{"formula": "vanadium adatom on iron (100)", "xc": "RPBE", "remark": "functionals disagree on its spin", "closest Fe separation at the energetically most favourable adsorption site [Å]": 2.41, "Δz from the clean surface's topmost atom, at the most stable binding site [Å]": 1.38, "atoms-in-molecules (AIM) charge at the lowest-energy site [e]": 0.40, "Hirshfeld spin moment (absolute value) of the adsorbed atom at its global-minimum adsorption site [μ_B]": 2.38}